Computed values

trigonal Ca9O2Sn3 (P-3m1) | r2SCAN meta-GGA | lattice thermal conductivity κa at 300 K from r2SCAN BTE calculations 4.35 W m-1 K-1 | κph(300 K) parallel to b from the Peierls–Boltzmann equation at the r²SCAN level 4.35 W m-1 K-1 | c-axis lattice thermal conductivity at 300 K from the Boltzmann transport equation with r2SCAN 4.00 W m-1 K-1 | MFP below which phonons contribute 50% of κ_lat at 300 K (r²SCAN, BTE) 14.0 nm | average LTC at 300 K excluding isotope scattering, from r2SCAN Boltzmann transport calculations 4.30 W m-1 K-1 | 4ph scattering rate Γ_4ph normalised by the total rate for heat-carrying modes at 300 K (BTE with r2SCAN force constants) 12.3 %
Hf2V3Si (R-3m) | r2SCAN meta-GGA | volume 16.3 Å^3/atom
rhombohedral In3Na2ScTe6 (R-3m) | r2SCAN+rVV10 | elastic shear modulus 21 GPa | E-modulus 53 GPa
orthorhombic CoFe2 (Cmcm) | r2SCAN meta-GGA | mass per unit volume 8.22 g/cc | signed distance to the hull of all other phases (positive above) 0 meV per atom | cohesive energy Ec 4.85 eV per atom | DOS(EF) 0.35 per eV per atom
cubic Ni7O8 (Fm-3m), double counting: following, bands: r2scan, kelvin: 600, wavelength: 633 | r2SCAN+DMFT at 600 K with no U on the anions | reflectivity at 633 nm (DMFT) 18 % | α_DMFT(λ = 633 nm) 9.2 per μm | photon energy at which an insulator's DMFT absorption coefficient reaches 5 μm⁻¹ 1.4 eV | DMFT-calculated solar absorptivity at a film thickness of 200 nm 71 %
cubic AsLuNi (F-43m) | r2SCAN meta-GGA | volume 17.6 Å^3/atom
orthorhombic LaO3 (Pmmn) | r2SCAN+rVV10 | bulk modulus B0 106 GPa
orthorhombic RuI3 (ruthenium(III) iodide) (Pmmn), (021)-oriented surface | r2SCAN+rVV10 | γ_surf 0.17 J m-2
Sr3CaO4 (Pm-3m) | r2SCAN meta-GGA | static dielectric constant ε0 39.4
rhombohedral F5Li4Na (R-3m) | r2SCAN, Reuss's bound at 300 K | bulk modulus in the Reuss approximation at T = 300 K from the r2SCAN meta-GGA 60.1 GPa
Zn2SiO4 (R-3), (21-31) surface | r2SCAN meta-GGA | valence band maximum below the vacuum level 6.68 eV
monoclinic Br4MoTl (P2_1/c) | r2SCAN meta-GGA | elastic shear modulus 7 GPa | E-modulus 17 GPa
tetragonal AgMg2S4Sc (I4/mmm) | r2SCAN+rVV10 | bulk modulus B0 84 GPa
LiMg4ReC4 (Pmmn) | r2SCANh | theoretical band-gap energy 1.61 eV
orthorhombic InS (indium monosulfide) (Pnnm) | MPB, on r2SCAN with the gap of HSE06 | shortest anomalous-dispersion wavelength λ_min of a waveguide 821 nm
BNb2S MAX phase | r2SCAN meta-GGA | elastic shear modulus 126 GPa | E-modulus 309 GPa